Compound; Space group; Case; Method; Result; expt.
MoNiP; P-62m; -; r2SCAN; "shear modulus 101 GPa; E 268 GPa"; -
P4O6 (phosphorus(III) oxide); P21/m, monoclinic; -; HSE06+D3; "calculated minimum vertical gap between the valence and conduction bands 4.91 eV; calculated density 2.44 g/cm³; formation energy with respect to competing phases 176 meV per atom"; density 2.135 g/cm³ (monoclinic)
zeta′-Ag2Ga(11-21) surface; -; -; r2SCAN; "E_ads(H) from r2SCAN 0.219 eV; DFT-r2SCAN CO adsorption energy -0.30 eV; ΔE(H*) − ΔE(CO*) computed with r2SCAN 0.52 eV"; -
SrMg2Bi2; P-3m1; -; r2SCANh; calculated bandgap 1.45 eV; -
MnPt5; C2/m, monoclinic; -; r2SCAN; "calculated density 18.84 g/cm³; E_coh 5.59 eV atom⁻¹; DOS at the Fermi level 1.051 per eV per atom"; -
Cu6SnWS8; P-4m2, tetragonal; -; HSE06; magnetic moment 0.00 Bohr magnetons per atom; -
LaPd2Ge3; I4/mmm; -; revTPSS; heat of formation -0.73 eV atom⁻¹; -
Zr4CuN2; I4/mmm, tetragonal; -; r2SCAN; calculated bandgap 0.00 eV; -
Ca2Mn2As2O; C2/m; -; harmonic phonons (r2SCAN, with PBEsol+U's Born charges); "lowest zone-center optical phonon frequency from r2SCAN (imaginary modes shown as negative) 87 cm^-1; r2SCAN maximum zone-center phonon frequency without the nonanalytic correction 557 cm^-1; lowest cell-doubling phonon frequency (r2SCAN, negative if imaginary) 32 cm^-1; frequency of the leading phonon instability in r²SCAN (negative, 0 if no mode is unstable) 0 cm^-1; upper limit of the r2SCAN phonon spectrum 607 cm^-1; average phonon frequency (r2SCAN) 183 cm^-1"; -
InSiSe3; R-3, rhombohedral; -; r2SCAN+rVV10; magnetic moment 0.00 Bohr magnetons per atom; -
Sc16Co24Ir7Ag; C2/m, monoclinic; -; r2SCAN; "largest site-resolved magnetic moment 1.67 Bohr magnetons; magnetization 0.00 T; magnitude of the spin polarisation of the Fermi-level density of states 0.00 %; energy of the lowest non-ferromagnetic order relative to the ferromagnetic state -6 meV per magnetic atom"; -
LiBeP; P4/nmm, tetragonal; -; r2SCAN; magnetic moment 0.00 Bohr magnetons per atom; -
BeP2 (beryllium diphosphide); C2/c, monoclinic; -; an optimally tuned hybrid (PBE-based); "calculated smallest vertical gap minus fundamental gap at the optimally tuned hybrid level 0.10 eV; tuned short-range exact-exchange mixing parameter 23.8 %; ⟨r²⟩ − ⟨r⟩² of the Wannier function used for tuning 2.58 Å²"; -
SrMo2O4(AsO4)2; P21/c, monoclinic; -; HSE06; magnetic moment 0.00 Bohr magnetons per atom; -
Ac(CN2)Cl; P21/m; B on C's site; the study of a defect (r2SCAN+rVV10, against HSE06's band edges); E_form (mid-gap Fermi level, growth conditions favoring the defect) 1.10 eV; -
Ti4NiBi2; I4/mcm, tetragonal; nonmagnetic calculation; r2SCAN; heat of formation -0.33 eV atom⁻¹; -